DFT results

- SrMg5TeSe5 (P1): DFT-PBEsol CBM effective mass 0.35 m_e
- triclinic NbSeSI2 (P-1), 2D sheet, 2-layer-thick film: rVV10 CBM effective mass 1.02 m_e
- PbAt2 (R-3m), sheet, 2 layers: TASK CBM effective mass 0.25 m_e
- rhombohedral FrKI2 (R-3m): DFT-HSE06 CBM effective mass 0.33 m_e